Simulation summary

According to ωB97X-D3(BJ), the saddle point for the gas-phase WO$_2$Cl$_2$ + NH$_3$ → WO(NH$_2$)(OH)Cl$_2$ addition (on the S = 0 spin surface) has a length of the breaking H–N bond of 1.41 Å, a bond order (Mayer) of the H–N bond undergoing cleavage of 0.33, a W-N distance (forming bond) of 2.16 Å, a BO_Mayer(W–N) of the forming bond of 0.76, a H-O distance (forming bond) of 1.14 Å and a BO_Mayer(H–O) of the forming bond of 0.56. According to ωB97M-V//ωB97X-D3(BJ), the gas-phase ion-pair formation e⁻ + HfMe → Hf⁺ + CH3⁻ + e⁻ (remark: not checked against measurements; spin-contaminated; an atom's spin-orbit lowering may be too small) has a thermodynamic threshold energy at 0 K of 9.38 eV. At the B3LYP-D4/C-PCM with no outer waters level, the aqueous [ReO$_3$Cl(OH)(H$_2$O)]⁻ ion (distorted octahedral structure, 2S + 1 = 1) shows a bond length d(Re-Cl) of 2.614 Å, a shortest bond length from Re to oxo of 1.718 Å, a longest bond length from Re to oxo of 1.734 Å, a Re–OH distance of 1.973 Å and a Re–O(H2O) bond length of 2.420 Å. According to PBEsol on HSE06 geometries, a Si dangling bond (backed by three N) (charge +1; 6.4 Å into the amorphous Si3N4 from the interface; nearest its centre are Si at 0.0 Å, N at 1.7 Å and N at 1.7 Å) in a stack of SiO$_2$/Si$_3$N$_4$ interface (remark: atoms' shifts narrowly missed their lab check; one small model of the interface) has an initial-state Si 2p binding energy shift due to the defect, for a single atom 0.0 Å from the defect centre of 1.36 eV, a defect-induced initial-state N 1s binding-energy shift averaged over 2 atoms 1.7 Å from the defect center (lower-valued of 2 site types at that distance) of 0.73 eV, a defect-induced N 1s core-level binding energy shift (initial-state approximation, single atom at 1.7 Å from the defect centre, higher-valued of 2 groups there) of 0.88 eV, an initial-state N 1s binding energy shift due to the defect, for a single atom 1.8 Å from the defect centre of 2.09 eV, an initial-state Si 2p binding energy shift due to the defect, for a single atom 2.5 Å from the defect centre of 0.93 eV and an initial-state Si 2p BE shift due to the defect for the atom with the lower of 2 distinct values 2.8 Å from its center of 0.54 eV.